We ran r²SCAN on the (11-20) face of rhombohedral LaNdAl2O6 [R32] and found that its surface formation energy is 1.60 J/m².
When the (013) face of orthorhombic HfTaP2 [Imm2] is calculated with r²SCAN, the surface formation energy is 1.91 J/m².
When the (110) face of cubic Sr2AlIrO6 [Fm-3m] is calculated with r²SCAN, the surface formation energy is 1.48 J/m².
When the (12-30) face of hexagonal RhBO3 [P63/m] is calculated with r²SCAN, the surface formation energy is 1.34 J/m².
We ran r²SCAN on the (130) face of orthorhombic Gd2Fe3Ni7 [Cmmm] and found that its surface formation energy is 1.99 J/m².
When the (310) face of cubic Co4Be3Si [Im-3m] (spin-unpolarized) is calculated with r²SCAN, the surface formation energy is 3.24 J/m².
When the (10-3) face of monoclinic Li4Al8Nb3VN16 [P21] is calculated with r²SCAN (remark: perhaps lowered by a distortion), the surface formation energy is 1.80 J/m².
When the (104) face of tetragonal LaIr2Si2 [I4/mmm] is calculated with r²SCAN, the surface formation energy is 1.61 J/m².
We ran PBEsol on the (11-23) face of rhombohedral HfTi2Nb4Mo [R-3m] and found that its surface formation energy is 2.35 J/m².
We ran r²SCAN on the (30-31) face of hexagonal Ti2Nb [P6/mmm] and found that its surface formation energy is 2.17 J/m².
When the (211) face of tetragonal AgBS2 [I-42d] is calculated with r²SCAN, the surface formation energy is 0.33 J/m².
We ran r²SCAN on the (100) face of tetragonal LiAg6Au [P4/mmm] and found that its surface formation energy is 0.98 J/m².
We ran r2SCAN+rVV10 on the (10-11) face of rhombohedral Cs4BeBi2 [R-3m] and found that its surface formation energy is 0.21 J/m².
When the (110) face of tetragonal Mg2SeS [I-42d] is calculated with r²SCAN, the surface formation energy is 0.60 J/m².
When the (10-10) face of hexagonal Mg2TeSe [P63/mmc] is calculated with r2SCAN+rVV10, the surface formation energy is 0.62 J/m².
We ran r2SCAN+rVV10 on the (110) face of monoclinic TlSn2Br5 [P21/c] and found that its surface formation energy is 0.24 J/m².
We ran r²SCAN on the (101) face of monoclinic ScMnCo2Si2 [P21/m] and found that its surface formation energy is 1.65 J/m².
We ran r²SCAN on the (10-16) face of hexagonal TiTa4MoAs6 [P-6m2] and found that its surface formation energy is 1.74 J/m².
When the (001) face of tetragonal Cu2BeSiSe4 [I-42m] is calculated with r²SCAN, the surface formation energy is 0.51 J/m².
We ran r2SCAN+rVV10 on the (11-22) face of trigonal Na6LiSc14As7S14 [P-3] and found that its surface formation energy is 0.86 J/m².
When the (120) surface of CdAl2Te4 [Pmm2] is calculated with r2SCAN+rVV10, the surface formation energy is 0.45 J/m².
When the (01-15) face of rhombohedral AgCdTiNbO6 [R3] is calculated with r²SCAN, the surface formation energy is 1.00 J/m².
We ran r²SCAN on the (100) face of cubic antiperovskite Ca3BiN (remark: may be polar) and found that its surface formation energy is 0.99 J/m².
When the (21-30) face of hexagonal TiTa4N6 [P6322] is calculated with r²SCAN, the surface formation energy is 2.58 J/m².
We ran r²SCAN on the (110) face of orthorhombic CaGa2O4 [Pna21] (remark: may be polar) and found that its surface formation energy is 1.32 J/m².
We ran r²SCAN on the (11-20) face of hexagonal Ti5Si3C [P63/mcm] and found that its surface formation energy is 2.28 J/m².
We ran r2SCAN+rVV10 on the (100) face of cubic CsTl3Br4 [Pm-3m] and found that its surface formation energy is 0.15 J/m².
We ran r²SCAN on the (100) face of cubic Os7Ga12Al12 [Pm-3] (remark: may be polar) and found that its surface formation energy is 1.46 J/m².
We ran r²SCAN on the (01-15) surface of La4PtCTe2 [R-3m] and found that its surface formation energy is 0.61 J/m².
We ran r²SCAN on the (130) face of orthorhombic Tl2Ca2O5 [Cmc21] and found that its surface formation energy is 0.67 J/m².
We ran r²SCAN on the (320) face of orthorhombic Zn2TeS [Pna21] and found that its surface formation energy is 0.34 J/m².
We ran r²SCAN on the (10-10) surface of NaNb3O5F6 [P6322] and found that its surface formation energy is 0.44 J/m².